Simulation summary

We ran DFT-PBEsol on tetragonal MnNiCaGe$_{2}$ (No. 119) and found that its net magnetic moment μ is 0.46 μB/atom. When VSnO4 (Cmmm) is calculated with r2SCAN+D3(BJ)-ATM, the net magnetic moment μ is 0.17 μB/atom. When hexagonal iron germanide (No. 191) ([1-100] axis strained by -3.6%, remaining dimensions unchanged) is calculated with DFT-PBEsol, the net magnetic moment μ is 0.64 μB/atom. In the lab, unstrained FeGe (B20, P213) shows a saturation moment per atom of 0.5 μB (bulk, field-saturated helimagnet). We ran DFT-HSE06 on orthorhombic Pt$_{6}$VTa (No. 65) ((001) plane strained biaxially by +2.4%) and found that its net magnetic moment μ is 0.20 μB/atom. When orthorhombic Ga$_{3}$Co$_{6}$NbTi$_{2}$ (No. 71) is calculated with r2SCAN+rVV10, the net magnetic moment μ is 0.33 μB/atom. When tetragonal AuNiPd$_{4}$ (No. 123) is calculated with r2SCAN-L (remark: doubtful), the net magnetic moment μ is 0.32 μB/atom. We ran DFT-r2SCAN on orthorhombic V$_{2}$HfS$_{4}$ (No. 74) and found that its net magnetic moment μ is 0.00 μB/atom. We ran DFT (LDA) on tetragonal AgZnPd$_{6}$Fe$_{4}$ (No. 139) and found that its net magnetic moment μ is 1.11 μB/atom. We ran AM05 on monoclinic NiCo$_{3}$Rh$_{2}$ (No. 12) (uniaxially strained by +2% along [001]) and found that its net magnetic moment μ is 1.14 μB/atom. When tetragonal Ni$_{2}$PtCoFe$_{2}$ (No. 99) ((110) plane strained biaxially by -1.6%) is calculated with mTASK, the net magnetic moment μ is 1.70 μB/atom. When CuCl3 (C2/m) (-3.6% uniaxial strain along [001], other dimensions held) is calculated with PBEsol+D3(BJ), the net magnetic moment μ is 0.00 μB/atom. We ran HISS on rhombohedral NiPt (No. 166) (at the lattice parameters of CuNi) and found that its net magnetic moment μ is 0.63 μB/atom. In experiments on unstrained NiPt (disordered, Fm-3m), the saturation moment per atom is 0.25 μB (disordered, vibrating sample magnetometer).